{"compound": "gaseous Al(NH2)3", "system": "name: triamidoaluminium", "method": "binary-encounter-Bethe (BEB) theory on G0W0 levels//ωB97X-D3(BJ)", "remark": "this method missed its lab check", "maximum of the total ionization cross section σ_ion(E) for electron collisions [Å²]": 11.5}
{"compound": "gaseous Sn(O2CH)2", "system": "name: bis(formato)tin", "method": "binary-encounter-Bethe (BEB) theory on G0W0 levels//ωB97X-D3(BJ)", "remark": "this method missed its lab check", "maximum of the total ionization cross section σ_ion(E) for electron collisions [Å²]": 13.7}